Simulation summary

Q: What does DD-PBE0 on HSE06 geometries give for a Mg atom occupying a Si lattice site neighboring a vanadium atom occupying a Si lattice site in 4H-SiC (P6$_3$mc) (4H polytype, charge -2, spin 1/2, on the quasi-cubic site of Si and the quasi-cubic site of Si, about C1 symmetry, nucleus: Si with 4 C at 1.85 to 1.89 Å, 3.1 Å from the atom with the most spin) (remark: the isotropic part lacks core polarization)?
A: The A$_{iso}$(²⁹Si) is -27.5 MHz and the ²⁹Si anisotropic hyperfine parameter b (with A∥ = a + 2b) is -1.55 MHz.

Task: estimate the HSE06 result for the S–Te complex (S$_{Si}$–Te$_{Si}$) in diamond cubic Si (charge +1, spin 1/2, about Cs symmetry, nucleus: Si with 1 S at 2.31 Å and 3 Si at 2.33 to 2.35 Å, with the most spin, mean of 2 alike) (remark: probably depends on the cell's size; sensitive to the k-mesh; the isotropic part lacks core polarization).
Answer: A$_{iso}$(²⁹Si) -28.0 MHz and ²⁹Si anisotropic hyperfine parameter b (with A∥ = a + 2b) -8.82 MHz